Computed values

- orthorhombic TiMo2Al9 (Fmmm): vdW-DF3-opt1 density of states within about 0.4 eV of the Fermi level 0.384 states/eV per atom
- Al2B5N6P (R3m): DFT-PBEsol density of states within about 0.4 eV of the Fermi level 0.046 states/eV per atom
- rhombohedral WTe3Se8 (R-3m), 2 GPa: DFT-HSE06 density of states within about 0.4 eV of the Fermi level 0.300 states/eV per atom
- tetragonal ScZrTi2Sb2 (I4mm): r2SCAN+SOC density of states within about 0.4 eV of the Fermi level 0.810 states/eV per atom
- Ca2Ag8ZnHg (P-6m2): DFT-r2SCAN density of states within about 0.4 eV of the Fermi level 0.360 states/eV per atom, shear modulus (Hill average) 27.62 GPa, Young's modulus (Hill average) 73.65 GPa, elastic constant C11 107.2 GPa, elastic constant C12 51.10 GPa, elastic constant C13 53.82 GPa
- rhombohedral CaYIr3Rh (R3m): DFT (LDA) density of states within about 0.4 eV of the Fermi level 0.792 states/eV per atom
- tetragonal CaHfZrIr2 (I-4m2): AM05 density of states within about 0.4 eV of the Fermi level 0.634 states/eV per atom
- orthorhombic InGa3P2Bi2 (Amm2): DFT-r2SCAN density of states within about 0.4 eV of the Fermi level 0.080 states/eV per atom
- monoclinic Zr5ScC3 (Cm): DFT-HSE06 density of states within about 0.4 eV of the Fermi level 0.335 states/eV per atom, highest zone-centre vibration of the computed cell 596.3 cm⁻¹, energy of mixing from Sc2C and Zr2C in the R-3m structure -5.135 meV/atom
- monoclinic HfTe2 (C2/m): DFT-PBEsol density of states within about 0.4 eV of the Fermi level 0.283 states/eV per atom
- tetragonal TiCrRu2Ir4 (P4/mmm): PBEsol+SOC density of states within about 0.4 eV of the Fermi level 0.865 states/eV per atom
- In2PAs (C2/m): GAM density of states within about 0.4 eV of the Fermi level 0.507 states/eV per atom